With SevenNet-l3i5 (machine-learned potential), we obtain for $\mathrm{Pt_{W}}$ in WB (tungsten monoboride) (C2/c) (1 out of 14) an energy of substitution of 1.16 eV.
With r²SCAN, we obtain for Ir substituting for Te in TeO3 (R-3c) (1 in 8) an energy of substitution of 2.41 eV.
With MACE-MPA-0 (machine-learned potential), we obtain for Pd$_{2}$NiSiGe$_{3}$ (Cm) a formation energy per atom of -0.28 eV per atom.
With SCAN+rVV10, we obtain for the Cd$_{5}$S$_{2}$Se$_{2}$Te (010) surface (Cm) (4.3 Å slab) a calculated VBM–CBM gap of 2.32 eV.
Calculations on NaCaNi$_{4}$In$_{4}$ (P-1) with HSE yield a transverse sound velocity v$_{t}$ of the polycrystalline aggregate of 2.005 km s⁻¹ and a Debye temperature Θ$_{D}$ from the average sound velocity of 246.2 K.
With r2SCAN+SOC, we obtain for Ca$_{4}$MgIn$_{3}$ (R-3m) a calculated VBM–CBM gap of 0.00 eV.
Calculations on a free-standing 2D crystal of TlF (thallous fluoride) (Pbcm) (1L) with r2SCAN+rVV10 yield a conduction band minimum below the vacuum level of 2.11 eV.
With rVV10, we obtain for a neutral Pb-on-I antisite (next to 1 Mn and 2 Pb) in PbMn2I6 (C2/m) (36-atom cell) (remark: doubtful) a calculated width of the largest electronic gap close to E$_{F}$ of 0.341 eV.